Calculated properties

Compound & Space group & Case & Method & Volume per atom [Å3/atom] \\
\hline
orthorhombic GaNaGeO$_{4}$ & Pnma & - & hybrid DFT (HSE06) & 10 \\
monoclinic AgKSe$_{2}$ & P2$_{1}$/c & - & r2SCAN+rVV10 & 28 \\
orthorhombic TaCuAgCsTe$_{4}$ & Ama2 & - & DFT (r2SCAN) & 35 \\
cubic AlY$_{3}$N & Pm$\bar{3}$m & - & DFT (r2SCAN) & 22 \\
Na4SnGeBr2Cl6 & P1 & - & r2SCAN+rVV10 & 26 \\
monoclinic GdSiBO$_{5}$ & P2$_{1}$/c & - & DFT (r2SCAN) & 11 \\
monoclinic DyS$_{2}$ & P2$_{1}$/c & - & r2SCAN+rVV10 & 20 \\
tetragonal Bi$_{6}$O$_{6}$TeCl$_{4}$ & I4/mmm & - & hybrid DFT (HSE06) & 20 \\
MgGa2SnAs4 & I-42m & - & r2SCAN+rVV10 & 25 \\
TiBr2 & P63/mmc & no spin & HSE06+D3 & 21 \\
orthorhombic Ag$_{2}$LiSb & Cmcm & - & DFT (r2SCAN) & 19 \\
trigonal SnBi$_{2}$AgTlSe$_{2}$S$_{3}$ & P3m1 & - & r2SCAN+rVV10 & 26 \\